First-principles data

r²SCAN+rVV10 predicts that orthorhombic rubidium palladium telluride Rb₂PdTe₂(100) (Immm) has an E_surf of 0.4 J m⁻².

PET-MAD corrected by r²SCAN, by classical dynamics predicts that orthorhombic sodium barium hydride NaBaH₃ (Pnma) (element: H, temperature: 600, vacancies: 2) (remark: the mean slope of a curved Arrhenius plot) has an activation energy for H diffusion with 2% H vacancies from MD with a DFT-corrected potential of 0.19 eV.

VASP (PBEsol, Makov-Payne) predicts that vacancy on a fourfold site next to Sn and La in Y₂O₃ at a relative chemical potential Δμ(O) of −3 eV has a thermal ionisation energy of the first trapped electron of 2.70 eV and a vertical excitation energy of the first trapped electron to the conduction band edge of 3.95 eV.

r²SCAN+rVV10 predicts that tetragonal sodium nickel phosphide NaNiP (P4/nmm) has a mass per unit volume of 3.90 g/cc, a cohesive energy Ec of 3.70 eV/atom and a DOS at EF of 0.60 per eV per atom.

r²SCAN+rVV10 predicts that rhombohedral cesium actinium telluride CsAcTe₂ (R3̄m) has a formation energy from the elements of -1.8 eV/atom.

VASP (PBEsol with hybrid band edges) predicts that CuI doped to 10^19.25 cm⁻³ with sodium and grown at 250 °C with the anion chemical potential a fraction 0.6 of the way from the anion-poor to the anion-rich limit has a log₁₀(p/cm⁻³) of 18.59, an acceptor energy level of 0.150 eV, a log₁₀ of the solute saturation concentration in cm⁻³ of 16.31 and a dopant supersaturation of 0.305 eV.

an independent-particle absorption spectrum (r²SCAN+rVV10, shifted to HSE06's gap) gives hexagonal CsCdPO₄ (P6₃) (gap: HSE06, wavelength: 589, thickness: 500) a calculated absorption onset relative to the band gap of 0.88 eV, a spread in the absorption edge across light polarizations of 0.08 eV, an α at λ = 589 nm of 0.00 per μm, a theoretical maximum solar cell efficiency for a film 500 nm thick of 0.0 %, a RI at 589 nm of 1.65 and an optical anisotropy Δn (589 nm) of 0.031.

PBE predicts that hexagonal intermetallic YTc₂ (P6₃/mmc) has a formation energy from the elements of -0.2 eV/atom.

Our DFT code (r²SCAN) gives Si_(1−x)Ge_x (x = 10%) doped with 10^19.45 cm⁻³ In and grown at 425 °C (remark: an upper limit) a log₁₀ of the charge carried by compensating defects in e per cm³ of 12.

VASP (HSE06 single points, Freysoldt) gives threefold vacancy beside Sn in polar HfO2 at Δμ(O) = −2 eV a thermal ionisation energy of the first trapped electron of 3.30 eV, a vertical excitation energy of the first trapped electron to the conduction band edge of 4.88 eV and a correlation energy (U) of -0.258 eV.

r2SCAN gives tetragonal Rh₆SiAsP (I4mm) a formation energy with respect to competing phases of 7 meV atom⁻¹ and a DOS at EF of 0.42 per eV per atom.

r2SCAN gives rhombohedral TaAsS₂ (R3̄m) a formation energy from the elements of -0.9 eV/atom.

Our DFT code (r²SCAN) gives ZnTe, doped with 10^20.6 cm⁻³ Cu and 10^16 cm⁻³ Cl, grown at 1000 °C with anion share 1 a log₁₀(p/cm⁻³) of 20.59, an acceptor energy level of 0.0873 eV, a log₁₀ of the solute saturation concentration in cm⁻³ of 20.68 and a dopant supersaturation of -0.0470 eV.

r²SCAN+rVV10 gives monoclinic lithium magnesium niobium oxide LiMg₃NbO₆ (C2) an average volume per atom of 10 Å3/atom.

r2SCAN predicts that marcasite-type FeP2 (Pnnm) has an average volume per atom of 13 Å3/atom.

r2SCAN predicts that hexagonal intermetallic LaThCu₄ (P6/mmm) has a magnetic moment of 0.0 μB per atom.

r²SCAN+rVV10 gives trigonal lithium titanium chloride Li₂TiCl₆ (P3̄1m) a magnetic moment of 0.0 μB per atom.

band alignment in G0W0 (on r²SCAN's bands) gives tetragonal cadmium zinc sulfide CdZnS₂(110) (I4̄2d) a G0W0 ionization potential of 7.26 eV.

Our DFT code (r²SCAN) predicts that B-type CoSi₂/Si (Cu first, doping 3 × 10²⁰ cm⁻³) has a penetration of EF into the bands of the slab of 0.00 eV, a log₁₀ of the contact resistivity for n-type doping of -9.06 Ω cm² and a log₁₀ ρc (p-type) of -8.67 Ω cm².

In experiments on CdGa2Se4 (I-4), the density is 5.32 g/cm³ (defect chalcopyrite). optB86b-vdW gives defect chalcopyrite CdGa₂Se₄ a mass per unit volume of 5.22 g/cc and a formation energy with respect to competing phases of -16 meV atom⁻¹.

r2SCAN predicts that a neutral O vacancy in BaAcGaO4 (I4mm) (O-rich) has a defect formation enthalpy ΔHf of 5.5 eV.

r²SCAN+rVV10 gives tetragonal cesium platinum gallium phosphide Cs₂Pt₅GaP₂(001) (P4/mmm) an E_surf of 0.1 J m⁻².

band alignment in G0W0 (on r²SCAN's bands) gives trigonal LiSnIO₆(112̄2) (P312) a G0W0 ionization potential of the most stable surface of 9.27 eV and an EA (G0W0) of 6.21 eV.

BEEF-vdW gives hexagonal intermetallic Y₃PdAg₂In₃ (P6̄2m) a mass per unit volume of 7.33 g/cc and a DOS at EF of 0.60 per eV per atom.